First-principles data

Within DFT-r2SCAN, hexagonal OsB (osmium boride) in P6_3/mmc is found to have a net magnetization of 0.0 μB per atom.

tetragonal Be2PdS3 (beryllium palladium sulfide) in P4_2/mmc (compare: mixture) was studied in DFT-PBEsol, where its V_0 (PBEsol) equals 15.51 Å³ per atom and its E_form at the PBEsol level equals -0.852 eV atom⁻¹.

Within DFT-HSE06, orthorhombic Ba2SrZrO5 (barium strontium zirconium oxide) in Imm2 is found to have a calculated band gap of 4.3 eV.

LiAcF4 in I41/a was studied in r²SCAN+rVV10, where its formation enthalpy equals -4.1 eV atom⁻¹.

CsLi2MnO4 in R3m was studied in r²SCAN+U (remark: the magnetic order is undecided), where its largest site-resolved magnetic moment equals 1.54 μB, its net magnetization equals 0.00 T and its energy of the lowest non-ferromagnetic order relative to the ferromagnetic state equals 0.0 meV per magnetic atom.

Within DFT-r2SCAN, CaMgPb in Pnma is found to have a net magnetization of 0.0 μB per atom.

Within DFT-r2SCAN, Na8Cd3S7 in R3 is found to have a D_calc of 2.83 g/cm^3, an energy above the lowest-energy combination of other phases of 58 meV per atom and a cohesive energy of the solid of 2.89 eV atom⁻¹.

tetragonal Nd2O2I in I4/mmm was studied in DFT-r2SCAN, where its volume equals 22 Å³ per atom.

orthorhombic CsAg2F7 (cesium silver fluoride) in Pmc2_1 was studied in DFT-r2SCAN, where its volume equals 18 Å³ per atom.

cubic Ti6PtGe (titanium platinum germanide) in Pm-3 was studied in DFT-r2SCAN, where its volume equals 16 Å³ per atom.

Within DFT-PBE, cubic perovskite AgMgF3 in Pm-3m is found to have a net magnetization of 0.0 μB per atom.

Within r²SCAN+rVV10, orthorhombic Tl2PbHgTe4 (thallium lead mercury telluride) in C222 is found to have a D_calc of 7.86 g/cm^3, an energy above the lowest-energy combination of other phases of 142 meV per atom, a cohesive energy of the solid of 2.48 eV atom⁻¹ and a density of states at the Fermi level of 0.22 per eV per atom.